When Zn replacing Ga in corundum-type gallia (charge state +1, 2 unpaired electrons, free-carrier scattering neglected, directionally averaged) is calculated with HSE06 (partly with r2SCAN force constants) + T-matrix and Boltzmann transport (remark: the same calculation in r2SCAN missed its lab check on dopants that give free carriers; the defect's scattering is probably a little low; leaves out scattering by the defect's spin or reorientation; the change in the bonds probably reaches beyond the atoms calculated), the lattice thermal conductivity at 300 K (1e17 defects/cm³) is 14.7 W/(m K), the lattice thermal conductivity at 300 K (1e18 defects/cm³) is 14.7 W/(m K), the lattice thermal conductivity at 300 K (1e19 defects/cm³) is 14.4 W/(m K), the lattice thermal conductivity at 300 K (1e20 defects/cm³) is 12.6 W/(m K) and the lattice thermal conductivity at 300 K (1e21 defects/cm³) is 7.46 W/(m K). We ran r2SCAN + T-matrix and Boltzmann transport on Cr replacing In in bixbyite indium sesquioxide (space group No. 206) (indium site of point symmetry C2, charge-neutral, total spin moment 3 μ$_{B}$ per defect, defect density 1e20 cm⁻³) (remark: this method missed its lab check; leaves out scattering by the defect's spin or reorientation) and found that its lattice thermal conductivity at 300 K (free paths limited by boundaries to 20 nm) is 3.64 W/(m K), its lattice thermal conductivity at 300 K (free paths limited by boundaries to 100 nm) is 6.09 W/(m K) and its lattice thermal conductivity at 300 K (free paths limited by boundaries to 1000 nm) is 10.3 W/(m K).